Computed values

When the reaction Si-O + HCl → Si-Cl + H-O of one molecule with one Si-O bond in a-Zn2SiO4 (for one 1.61 Å Si–O bond chosen for a low-energy transition state, attacked Si bonded to 4 O, leaving O bonded to 1 Si and 2 Zn at 100° and 163° to that bond) is calculated with PBE0-D3(BJ) on r2SCAN+rVV10 geometries (remark: a learned potential made the glass), the calculated Γ-point band gap of the cell before the molecule is introduced is 4.85 eV.